First-principles data

crystal & symmetry & case & method & HSE06 generalized Kohn–Sham gap underlying the G₀W₀ calculation [eV] \\
\hline
aluminum vanadium oxide AlVO$_3$ & R$\bar{3}$ & start: HSE06 & DFT (HSE06) & 2.48 \\
vanadium molybdenum oxide V$_3$MoO$_6$ & R3 & start: HSE06 & DFT (HSE06) & 1.95 \\
calcium cobalt fluoride CaCoF$_6$ & R$\bar{3}$ & start: HSE06 & DFT (HSE06) & 3.66 \\
Na$_2$CoGeO$_4$ & Pmn2$_1$ & start: HSE06 & DFT (HSE06) & 3.20 \\